Simulation summary

At the GGA-PBEsol level, the Mn-Fe-Co-Al compound Mn₉FeCo₈Al₁₈ [C2/m, No. 12] shows a cell volume per atom of 11.9 Å^3/atom.
At the HSE06+D3 level, CdZnSn2As4 [I-4] shows a cell volume per atom of 25.7 Å^3/atom.
At the HSEsol level, LiGe₂₆Te₂₇ [Fm3̄m, No. 225] shows a cell volume per atom of 25.7 Å^3/atom.
At the r2SCAN+rVV10 level, PdIn₃₆Te₁₇Se₁₈ [P3m1, No. 156] shows a cell volume per atom of 31.9 Å^3/atom.
According to r2SCAN meta-GGA, molybdenum nickel phosphide (Mo₂NiP) [P2₁/m, No. 11] has a cell volume per atom of 13.4 Å^3/atom.
According to HSE06 hybrid DFT, barium vanadium oxide (Ba₃VO₅) [I4/mcm, No. 140] has a cell volume per atom of 17.4 Å^3/atom.
At the r2SCAN meta-GGA level, Sc5Si2Bi2 [Cmce] shows a cell volume per atom of 22.3 Å^3/atom.
At the r2SCAN meta-GGA level, manganese palladium telluride (MnPdTe₄) [C2/m, No. 12] shows a cell volume per atom of 26.2 Å^3/atom.
According to r2SCAN meta-GGA, the Sr-La-Cu compound SrLa₂Cu₆ [P6/mmm, No. 191] has a cell volume per atom of 21.1 Å^3/atom.
According to r2SCAN meta-GGA, palladium gold antimonide (PdAuSb₂) [P3̄m1, No. 164] has a cell volume per atom of 22.3 Å^3/atom.
According to r2SCAN+rVV10, Cu2MgSiSe3S [Pmn21] has a cell volume per atom of 20.8 Å^3/atom.
At the r2SCAN meta-GGA level, lithium hafnium molybdenum oxide (Li₂HfMoO₆) [Pc, No. 7] shows a cell volume per atom of 11.0 Å^3/atom.